Formula & Case & Theory & Remark & Result \\
\hline
the gas-phase reaction HfI4 + cyclo[OSiH2OSiH2OSiH2OSiH2] → Hf(OSiH2OSiH2OSiH2OSiH2I)I3 & second reactant: a molecular model of a siloxane ring of four Si; surface modeled: silica & ωB97X-D3(BJ) & the new group bends back onto the metal, which a surface may not allow; the bond is only partly broken in the product & Hf–I distance in the product (broken bond) 3.11 Å; residual Hf···I Mayer bond order in the product after cleavage of that bond 0.32; product Hf-O bond length (bond formed by the reaction) 1.94 Å; Mayer bond order of the new Hf-O bond in the product 1.05; product Si-I bond length (bond formed by the reaction) 2.42 Å; Mayer bond order of the new Si-I bond in the product 1.09 \\
pre-reaction complex in the gas-phase reaction of HfI4 with SiH(OSiH3)3 to give Hf(Si(OSiH3)3)I3 and HI & singlet; second reactant: a molecular model of a hydride; surface modeled: silica & ωB97X-D3(BJ) & - & hafnium–iodine distance for the bond that the reaction cleaves 2.70 Å; Mayer bond index of the Hf-I bond that the reaction cleaves 1.10; hydrogen–silicon distance for the bond that the reaction cleaves 1.46 Å; Mayer bond index of the H-Si bond that the reaction cleaves 0.96; Hf–Si separation for the bond created by the reaction 3.37 Å; Mayer bond index of the Hf-Si bond that the reaction creates 0.05 \\
gaseous HfI & - & PBE0-D3(BJ) & spin-orbit coupling is treated only roughly & d_Hf-I (central atom-ligand bond) 2.677 Å; IAO charge on the central Hf 0.28 e; Bader charge of the central Hf atom 0.57 e \\
exit-channel complex of the gas-phase HfI4 + Al(CH3)3 → Hf(CH3)I3 + Al(CH3)2I ligand exchange & in the singlet electronic state & ωB97X-D3(BJ) & - & hafnium–iodine distance for the bond that the reaction cleaves 2.87 Å; Mayer bond index of the Hf-I bond that the reaction cleaves 0.67; aluminum–carbon distance for the bond that the reaction cleaves 4.42 Å; Mayer bond index of the Al-C bond that the reaction cleaves 0.00; Hf–C separation for the bond created by the reaction 2.16 Å; Mayer bond index of the Hf-C bond that the reaction creates 1.22 \\